Task: estimate the r2SCAN+rVV10 result for triclinic C5H10Cl4N3O2P3 (P-1, No. 2).
Answer: electron effective mass at 15° from the normal to the ab plane 2.7 m_0 and electron effective mass along a 4.4 m_0

Task: estimate the r²SCAN result for monoclinic K2Na2IO6 (C2/m, No. 12).
Answer: conduction-band effective mass at 4° from [101] 8.3 m_0 and electron mass parallel to the b-axis 16 m_0

Task: estimate the r2SCAN+rVV10 result for Rb3SmSc2Te6 (C2/m).
Answer: electron mass parallel to the b-axis 0.55 m_0, electron effective mass at 3° from the a axis 0.56 m_0 and electron effective mass at 3° from the normal to the ab plane 1.0 m_0

Task: estimate the r²SCAN result for monoclinic NaMoSbO5 (P21/c, No. 14).
Answer: electron mass parallel to the b-axis 2.2 m_0, electron effective mass along c 7.2 m_0 and conduction-band effective mass along the bc-plane normal 30 m_0

Task: estimate the r2SCAN+rVV10 result for triclinic C20H14S2 (P-1, No. 2).
Answer: conduction-band effective mass at 15° from [110] 5.0 m_0 and effective electron mass at 8° to the c direction 9.2 m_0

Q: What does r²SCAN give for monoclinic EuSbO4 (P21/c, No. 14)?
A: The electron mass parallel to the b-axis is 7.2 m_0 and the electron effective mass at 4° from the normal to the ab plane is 15 m_0.

Q: What does r2SCAN+U give for triclinic Ba2NiTe4O10Cl2 (P-1, No. 2)?
A: The conduction-band effective mass at 9° from [11−1] is 1.9 m_0, the conduction-band effective mass at 8° from [111] is 3.1 m_0 and the conduction-band effective mass at 25° from [1−10] is 7.2 m_0.

Task: estimate the r²SCAN result for Ca2ScPuN4 (P2/m).
Answer: electron effective mass at 2° from the a axis 0.97 m_0, electron mass parallel to the b-axis 2.2 m_0 and electron effective mass at 2° from the normal to the ab plane 6.8 m_0

Task: estimate the r2SCAN+rVV10 result for C20H20Cl2CoN4O10 (P-1).
Answer: conduction-band effective mass along the [111] axis 0.81 m_0

Q: What does r2SCAN+rVV10 give for triclinic C15H8Cl4N2O (P-1, No. 2)?
A: The electron effective mass at 6° from the a axis is 6.9 m_0 and the effective electron mass along a direction 13° from [010] is 22 m_0.

Task: estimate the r²SCAN result for monoclinic La3Si2O8F (C2/c, No. 15).
Answer: electron eff. mass (7° off the (100) normal) 3.6 m_0, effective electron mass at 7° to the c direction 5.3 m_0 and electron mass parallel to the b-axis 9.9 m_0

Q: What does r²SCAN give for monoclinic PbPt(SO4)2 (C2/m, No. 12)?
A: The electron mass parallel to the b-axis is 0.78 m_0 and the electron effective mass along c is 5.0 m_0.

Q: What does r2SCAN+U give for tetragonal Li2GeVO5 (P4/nmm, No. 129)?
A: The electron effective mass in the ab plane is 3.5 m_0 and the electron effective mass along c is 3.7 m_0.

Q: What does r2SCAN+rVV10 give for orthorhombic rubidium thallium palladium chloride (RbTlPdCl4) (Pmmm, No. 47)?
A: The electron mass parallel to the b-axis is 0.76 m_0, the electron effective mass along c is 0.83 m_0 and the electron effective mass along a is 7.1 m_0.

Task: estimate the r2SCAN+U+rVV10 result for triclinic WHCl6 (P-1, No. 2).
Answer: conduction-band effective mass at 3° from [1−10] 1.4 m_0, electron effective mass at 13° from the normal to the ab plane 9.6 m_0 and conduction-band effective mass at 7° from [111] 13 m_0

Task: estimate the r2SCAN+rVV10 result for monoclinic sodium bismuth uranium selenide (Na3Bi2USe6) (C2/m, No. 12).
Answer: electron effective mass at 2° from the normal to the ab plane 10 m_0 and effective electron mass m*e (⊥ to that direction) 0.44 m_0

Task: estimate the r²SCAN result for monoclinic cesium thorium rhenium nitride (CsThReN4) (P21/m, No. 11).
Answer: conduction-band effective mass at 14° from [10−1] 1.0 m_0, electron mass parallel to the b-axis 1.1 m_0 and conduction-band effective mass at 3° from [101] 3.6 m_0

Task: estimate the r²SCAN result for triclinic Ag2AlSbS4 (P1, No. 1).
Answer: conduction-band effective mass at 20° from [1−10] 0.49 m_0, conduction-band effective mass at 12° from [110] 0.76 m_0 and electron effective mass at 5° from the normal to the ab plane 4.7 m_0

Q: What does r2SCAN+rVV10 give for triclinic C4H10O (P1, No. 1)?
A: The electron effective mass at 19° from the normal to the ab plane is 1.4 m_0, the effective mass of electrons (21° from the normal to the a–c plane) is 2.7 m_0 and the electron effective mass at 18° from the a axis is 4.7 m_0.

Q: What does r2SCAN+rVV10 give for orthorhombic Ba3AlS4Cl (Pnma, No. 62)?
A: The electron effective mass along c is 0.79 m_0, the electron effective mass along a is 0.93 m_0 and the electron mass parallel to the b-axis is 0.97 m_0.

Task: estimate the r²SCAN result for orthorhombic Rb5NbO4F2 (Amm2, No. 38).
Answer: electron mass parallel to the b-axis 0.54 m_0, electron effective mass along c 0.61 m_0 and electron effective mass along a 0.62 m_0

Task: estimate the r²SCAN result for rhombohedral sodium iridium oxide (Na6IrO6) (R-3, No. 148).
Answer: electron effective mass in the ab plane 7.7 m_0 and electron effective mass along c 5.8 m_0

Q: What does r2SCAN+rVV10 give for monoclinic C7H12O6 (P21, No. 4)?
A: The electron effective mass along a is 1.9 m_0, the electron mass parallel to the b-axis is 34 m_0 and the effective mass of electrons along the ab-plane normal is 48 m_0.

Task: estimate the r2SCAN+rVV10 result for monoclinic C2P4O4S4F4 (P2/c, No. 13).
Answer: electron mass parallel to the b-axis 1.6 m_0, effective electron mass at 16° to the c direction 3.4 m_0 and electron eff. mass (16° off the (100) normal) 5.2 m_0

Q: What does r²SCAN give for tetragonal zinc gallium aluminum selenide (ZnGaAlSe4) (I-4, No. 82)?
A: The electron effective mass in the ab plane is 0.19 m_0 and the electron effective mass along c is 0.24 m_0.

Q: What does r2SCAN+rVV10 give for rhombohedral AgAsSe2 (R-3, No. 148)?
A: The electron effective mass in the ab plane is 0.81 m_0 and the electron effective mass along c is 0.62 m_0.

Q: What does r2SCAN+rVV10 give for trigonal thorium tin chloride (ThSnCl6) (P-31c, No. 163)?
A: The electron effective mass in the ab plane is 5.8 m_0 and the electron effective mass along c is 3.1 m_0.

Q: What does r2SCAN+U give for monoclinic nickel iridium oxide (NiIrO4) (P2/c, No. 13)?
A: The conduction-band effective mass at 3° from [10−1] is 0.78 m_0 and the conduction-band effective mass at 4° from [101] is 3.8 m_0.

Task: estimate the r2SCAN+rVV10 result for monoclinic Sb2OSe2 (C2/m, No. 12).
Answer: electron effective mass along a 0.14 m_0, effective mass of electrons along the ab-plane normal 4.6 m_0 and electron mass parallel to the b-axis 5.1 m_0

Q: What does r²SCAN give for orthorhombic BiOF (Pbcm, No. 57)?
A: The electron effective mass along c is 0.42 m_0, the electron mass parallel to the b-axis is 0.43 m_0 and the electron effective mass along a is 0.99 m_0.

Q: What does r2SCAN+U give for trigonal barium manganese iridium oxide (BaMnIrO6) (P312, No. 149)?
A: The electron effective mass in the ab plane is 4.4 m_0.

Q: What does r2SCAN+rVV10 give for Ba4SnP4 (P42/nmc)?
A: The electron effective mass in the ab plane is 0.59 m_0 and the electron effective mass along c is 2.3 m_0.